| Crystal | System | Method | Remark | Result |
|---|---|---|---|---|
| CH$_{2}$(ads) on CH$_{3}$-precovered Rh(111) with a CH$_{3}$ areal density of 6.0 × 10^14 cm⁻² | surface cell area 1.01 nm² | rev-vdW-DF2 | this method missed its lab check on clean surfaces; the search may have missed a lower arrangement of the layer | E$_{f}$ (vs. CH$_{4}$(g), H$_{2}$(g)) 0.83 eV; change in adsorption energy relative to the clean surface (positive = weaker binding) 0.17 eV |
| CH$_{3}$C(C)CC(CH)CH$_{2}$/Ru(10$\bar{1}$5) adsorption system | - | rev-vdW-DF2 | this method missed its lab check | E$_{f}$ (vs. CH$_{4}$(g), H$_{2}$(g)) 5.74 eV |